DFT results

DFT-HSE06 gives monoclinic V₂O₃ (space group C2/c) a mean free path above which phonons carry half of the heat at room temperature (Boltzmann transport, HSE06) of 47.4 nm and a fractional four-phonon scattering rate Γ4/Γ_tot of heat-carrying phonons at room temperature from the HSE06 Boltzmann transport equation (BTE) of 2.4 %.
DFT-HSE06 gives monoclinic Rb₂InGe₄As₇ (space group Cm) a mean free path above which phonons carry half of the heat at room temperature (Boltzmann transport, HSE06) of 11.0 nm, an average lattice thermal conductivity without isotope scattering at room temperature from the Boltzmann transport equation using HSE06 of 1.29 W/(m K) and a fractional four-phonon scattering rate Γ4/Γ_tot of heat-carrying phonons at room temperature from the HSE06 Boltzmann transport equation (BTE) of 17.0 %.
DFT-HSE06 gives monoclinic CaNiGe₂O₆ (space group C2/c) a mean free path above which phonons carry half of the heat at room temperature (Boltzmann transport, HSE06) of 20.6 nm and a fractional four-phonon scattering rate Γ4/Γ_tot of heat-carrying phonons at room temperature from the HSE06 Boltzmann transport equation (BTE) of 8.3 %.
DFT-HSE06 predicts that orthorhombic Y₃InTe₂ (space group Immm) has a mean free path above which phonons carry half of the heat at room temperature (Boltzmann transport, HSE06) of 30.3 nm and a fractional four-phonon scattering rate Γ4/Γ_tot of heat-carrying phonons at room temperature from the HSE06 Boltzmann transport equation (BTE) of 9.8 %.
DFT-HSE06 gives cubic Er₄Si₃ (space group I4̄3d) a mean free path above which phonons carry half of the heat at room temperature (Boltzmann transport, HSE06) of 62.7 nm and a fractional four-phonon scattering rate Γ4/Γ_tot of heat-carrying phonons at room temperature from the HSE06 Boltzmann transport equation (BTE) of 7.6 %.
DFT-HSE06 gives α-Bi2O3 (space group P21/c) a mean free path above which phonons carry half of the heat at room temperature (Boltzmann transport, HSE06) of 14.3 nm, an average lattice thermal conductivity without isotope scattering at room temperature from the Boltzmann transport equation using HSE06 of 1.77 W/(m K), a fractional four-phonon scattering rate Γ4/Γ_tot of heat-carrying phonons at room temperature from the HSE06 Boltzmann transport equation (BTE) of 10.7 % and a BTE-calculated κ_latt in the direction of easiest heat flow at room temperature (DFT-HSE06) of 2.25 W/(m K).
DFT-HSE06 gives NiV2O6 (space group P-1) a mean free path above which phonons carry half of the heat at room temperature (Boltzmann transport, HSE06) of 24.4 nm and a fractional four-phonon scattering rate Γ4/Γ_tot of heat-carrying phonons at room temperature from the HSE06 Boltzmann transport equation (BTE) of 7.9 %.
DFT-HSE06 predicts that maleevite (BaSi₂B₂O₈) has a mean free path above which phonons carry half of the heat at room temperature (Boltzmann transport, HSE06) of 30.5 nm and a fractional four-phonon scattering rate Γ4/Γ_tot of heat-carrying phonons at room temperature from the HSE06 Boltzmann transport equation (BTE) of 7.3 %.